With r²SCAN, we obtain for Hf5Zr5Pt6 in Amm2 (under biaxial strain of +1.5% in the (001) plane) a mean atomic volume of 19.8 Å³ per atom.